[r²SCAN] interstitial Co in amorphous MgAl2O4, net charge +1, mean of per-cell minimum-energy sites (remark: this method missed its lab check; a learned potential made the glass): first-neighbour distance of the Co atom = 2.02 Å
[r²SCAN] gallium nitride (GaN) [P6_3mc], Co replacing Ga at an edge-type threading dislocation with an a-type Burgers vector, Burgers vector 1/3⟨11-20⟩, line along [0001], glide plane (1-100), core structure: 5/7 ring, one defect per 10.4 Å of line (remark: an electronic state is unsure): shortest interatomic distance to Co at the core in charge state +1 = 1.83 Å, Löwdin charge on Co at the dislocation core in charge state +1 = 1.17 e, Hirshfeld μ(Co), core site, charge state +1 = 2.31 μ_B, separation between the most favourable binding site and the centre of the dislocation core in charge state +1 = 1.3 Å, Voronoi excess volume, before segregation, of its most favourable core site at charge +1 = 12.8 %
[PBEsol] gold (Au) [Fm-3m], Co solute substituting for Au at the 60° dislocation with Burgers vector 1/2⟨110⟩, b = 1/2⟨110⟩, line direction ⟨110⟩, slip plane (111), defect spacing of 8.7 Å along the line: shortest bond length of Co at the dislocation core = 2.67 Å, net charge of Co at the dislocation core from Löwdin population analysis = 0.25 e, Hirshfeld magnetic moment of Co at the dislocation core = 1.71 μ_B, distance of the lowest-energy site from the dislocation core centre = 5.8 Å, excess Voronoi cell volume at its preferred segregation site in the solute-free core = -1.2 %
[r²SCAN] carbon (C) [Fd-3m], cobalt replacing carbon at the Shockley partial of 90° character, Burgers vector 1/6⟨112⟩, line along ⟨110⟩, glide plane (111), core structure: glide set, with the double-period reconstruction, one defect per 10.1 Å of line: shortest interatomic distance to Co at the core in charge state 0 = 1.77 Å, Löwdin charge on Co at the dislocation core in charge state 0 = 0.89 e, Hirshfeld μ(Co), core site, charge state 0 = 0.58 μ_B, separation between the most favourable binding site and the centre of the dislocation core in charge state 0 = 2.3 Å, Voronoi excess volume, before segregation, of its most favourable core site at charge 0 = 11.8 %